First-principles data

At the SevenNet-l3i5 (machine-learned potential) level, trigonal YZrTaO6 in P-31c shows an elastic constant C44 of 73.84 GPa, a Poisson's ratio (Hill average) of 0.293, a longitudinal speed of sound in a polycrystal of 6.189 km/s, a transverse speed of sound in a polycrystal of 3.347 km/s and an elastic Debye temperature of 465.7 K.
At the SevenNet-0+D3(BJ) (machine-learned potential) level, ZrTiNi2Si2 in R3m shows a bulk modulus of 149 GPa.
According to DFT (r2SCAN), MgCdSe2 in P4/mmm has an elastic constant C44 of 37.87 GPa, a Poisson's ratio (Hill average) of 0.263, a longitudinal speed of sound in a polycrystal of 4.642 km/s, a transverse speed of sound in a polycrystal of 2.632 km/s and an elastic Debye temperature of 311.3 K.
According to DFT (LDA), hexagonal ZrWMo2S8 in P-6m2 has a theoretical band gap of 0.00 eV.
At the hybrid DFT (HSE06) level, tetragonal Pb2ZnS3 in I4/mmm shows a theoretical smallest direct gap of 1.865 eV and a hole mass (harmonic mean over directions) of 0.493 m_e.
According to hybrid DFT (HSE06), MgSc2SnO in P4/mmm has a theoretical band gap of 0.00 eV.
At the vdW-DF-cx level, CuSnSb in F-43m shows a shear modulus (Hill average) of 11.76 GPa, a Young's modulus (Hill average) of 33.31 GPa, an elastic constant C11 of 113.1 GPa, an elastic constant C12 of 43.26 GPa, an elastic constant C44 of 4.47 GPa and a Poisson's ratio (Hill average) of 0.417.
At the DFT (r2SCAN) level, trigonal BaMoSbO6 in P312 shows a lattice constant a of 5.378 Å, a lattice constant c of 5.625 Å, a density of 5.316 g/cm³ and a mean distance to the nearest neighbour of 2.054 Å.